DFT results

Q: What does r2SCAN meta-GGA give for a neutral hafnium-on-aluminum antisite (next to 8 Al and 4 Hf) in HfCr₂Al₅ in C2/m (pure-element reservoirs, 32-atom supercell)?
A: The formation energy is 1.1 eV.

Task: estimate the r²SCAN+D3(BJ) result for ZrNb₂MoS₈ in Pmm2.
Answer: bulk modulus 51 GPa